First-principles data

CaCuGa2Sn [C2] was studied in GGA-PBEsol, where its mean atomic volume equals 20.1 Å³ per atom.
Within LDA, Ag2Zn2TeO6(010) [C2/m, monoclinic] (13.8 Å film) is found to have an electron affinity (EA) of 4.65 eV.
A niobium substitutional on tantalum (Nb_Ta) in Ta2Pt3S2Se8 [P-1, triclinic] (1 in 4) was studied in rVV10, where its energy of substitution equals -0.18 eV.
Within HSE06, the (100) surface of Cu2GeS3 [Imm2] (9.4 Å film) (remark: doubtful: it includes the strain energy of another functional's geometry) is found to have a surface energy of 0.34 J/m2.
TiMo(010) [Pmmn, orthorhombic] (14.1 Å film) was studied in HSEsol (remark: doubtful: it includes the strain energy of another functional's geometry), where its surface energy equals 2.95 J/m2.
Neutral palladium on the hafnium site (Pd_Hf) (15-fold site) in Hf2TiPd4As4 [P1, triclinic] (33-atom cell) was studied in GGA-PBEsol, where its calculated HOMO-LUMO energy gap ΔE_HL equals 0.000 eV.
Within LDA, a sheet of 2H-niobium ditelluride (1 layer) is found to have a cleaving energy of 0.45 J/m2.
An aluminum substitutional on zinc (Al_Zn) (12-fold site) in Zr3Zn3N [Fd-3m, cubic] (1 in 12) was studied in PET-OMat-S (machine-learned potential), where its energy of substitution equals -0.40 eV.
Within r²SCAN, RhNi3 [P63/mmc, hexagonal] is found to have a mean atomic volume of 11.5 Å³ per atom.
Cr2Nb2C3Si [P3m1, trigonal] was studied in PET-OMat-S (machine-learned potential), where its ΔE_f equals -0.20 eV atom⁻¹.
Within GGA-PBEsol, ZnSnO3 (zinc metastannate) [Pnc2, orthorhombic] is found to have a polycrystalline shear wave velocity of 2.982 km s⁻¹ and a θ_D from elastic constants of 447.7 K.
Within vdW-DF-cx, Rh3In4(0001) [R-3m, rhombohedral] (14.5 Å film) (remark: doubtful: it includes the strain energy of another functional's geometry) is found to have a surface energy of 1.19 J/m2.